{"formula": "AlSbTeZn", "sg": "R3m, rhombohedral", "xc": "GW (G₀W₀@r2SCAN)", "calculated band-gap energy [eV]": 2.26}
{"formula": "ordered CaMgSe0.25S0.25Te1.5", "sg": "Pm, monoclinic", "xc": "DD-RSH-CAM", "calculated band-gap energy [eV]": 3.27}
{"formula": "half-Heusler TiPtGe", "sg": "F-43m", "xc": "revPBE0", "calculated band-gap energy [eV]": 2.32}
{"formula": "Al3As2P", "sg": "P3m1, trigonal", "xc": "PBEsol", "calculated band-gap energy [eV]": 1.25}
{"formula": "Cl3NaZn", "sg": "R-3, rhombohedral", "case": "using the NaMnCl3 cell parameters", "xc": "SCAN", "calculated band-gap energy [eV]": 4.51}
{"formula": "ordered CsCd0.5Hg0.5Sb", "sg": "P-6m2, hexagonal", "xc": "HSE03", "calculated band-gap energy [eV]": 0.00}
{"formula": "Ta4Pd3Pt3", "sg": "Cmmm", "xc": "r2SCAN+SOC", "calculated band-gap energy [eV]": 0.00}
{"formula": "YHfIr2Al", "sg": "I-4m2", "xc": "HSEsol", "calculated band-gap energy [eV]": 0.00}
{"formula": "CaCdCu4O6", "sg": "Pmm2, orthorhombic", "case": "biaxially strained by -1.5% in the (100) plane", "xc": "PBEsol+DMFT", "calculated band-gap energy [eV]": 1.72}
{"formula": "BaHfO8V2", "sg": "P-3m1, trigonal", "case": "biaxially strained by +2% in the (10-10) plane", "xc": "PBEsol", "calculated band-gap energy [eV]": 3.10}
{"formula": "KBC", "sg": "P63/mmc", "xc": "HSE06", "calculated band-gap energy [eV]": 1.10}
{"formula": "β-BrHfN", "xc": "HSE06+D3(BJ)", "calculated band-gap energy [eV]": 2.74}
{"formula": "Ca2MgO3", "sg": "P-3m1", "xc": "r2SCAN+D3(BJ)", "calculated band-gap energy [eV]": 4.60}
{"formula": "AlInO4Zn", "sg": "Imma, orthorhombic", "xc": "HSE06", "calculated band-gap energy [eV]": 3.87}
{"formula": "AuZn5", "sg": "P-62m, hexagonal", "case": "biaxially strained by -1.5% in the (0001) plane", "xc": "PBEsol+SOC", "calculated band-gap energy [eV]": 0.00}
{"formula": "In4Ga2P3As3", "sg": "P3m1", "xc": "r2SCAN50", "calculated band-gap energy [eV]": 3.02}
{"formula": "Cu2S2Se2SiZn", "sg": "Fmm2, orthorhombic", "xc": "LDA (VWN)", "calculated band-gap energy [eV]": 0.64}
{"formula": "Si2Sn", "sg": "Imma, orthorhombic", "case": "biaxially strained by -0.75% in the (001) plane", "xc": "r2SCAN", "calculated band-gap energy [eV]": 0.00}
{"formula": "La3Ga2", "sg": "I4/mmm", "case": "+1.5% biaxial strain in the (001) plane", "xc": "r2SCAN+SOC", "calculated band-gap energy [eV]": 0.00}
{"formula": "CO2Ti6", "sg": "P-31m, trigonal", "xc": "HSE06", "calculated band-gap energy [eV]": 0.00}
{"formula": "Sc3GaN4", "sg": "Cmmm", "case": "-0.5% biaxial strain in the (010) plane", "xc": "HSE06", "calculated band-gap energy [eV]": 1.58}
{"formula": "InS", "sg": "C2/m, monoclinic", "observed": "InS (β, orthorhombic, Pnnm): band gap 2.07 eV (indirect)", "xc": "HSE06+D3(BJ)", "calculated band-gap energy [eV]": 1.62}
{"formula": "CuGa2Mg6", "sg": "P-62m, hexagonal", "xc": "TPSS", "calculated band-gap energy [eV]": 0.00}
{"formula": "Cs3KH4", "sg": "Pm-3m", "xc": "HSE06", "calculated band-gap energy [eV]": 2.55}